Compound	Case	Theory	Remark	Result
Cu atom occupying an W site in amorphous W39Si23N38	mean of the per-site values	PBEsol on r2SCAN geometries	not checked against measurements; a learned potential made the glass	substitutional energy with respect to bulk copper and bulk tungsten 0.56 eV
a parallel bilayer of WSe2 sliding from AbA BcB to AbA CaC stacking	at +4% biaxial strain, sites lettered from the bottom, anions in capitals	rev-vdW-DF2	not checked against measurements	in-plane lattice constant held at that of the equally strained single layer 3.431 Å; change in the electrostatic potential discontinuity, top-side minus bottom-side vacuum 136.5 mV; switchable 2D polarization (half the absolute change in out-of-plane dipole moment per unit area) 0.604 pC/m; single-layer 2D elastic constant C11 92.6 N/m; single-layer 2D elastic constant C12 17.8 N/m
neutral F atom interacting with a neutral K atom in vacuum	lowest-energy electronic state found	scalar-relativistic r2SCAN	-	gap from the lowest to the next electron configuration found with the atoms 0.45 Å apart 0.46 eV; gap from the lowest to the next electron configuration found with the atoms 0.6 Å apart 0.74 eV; gap from the lowest to the next electron configuration found with the atoms 0.7 Å apart 0.86 eV
neutral Li atom interacting with a neutral Ge atom in vacuum	lowest electronic state found, head-on collision, vs. center-of-mass energy	scalar-relativistic r2SCAN	not checked against measurements	distance of closest approach r0 at E = 1000 eV 0.2718 Å; distance of closest approach r0 at E = 3000 eV 0.1616 Å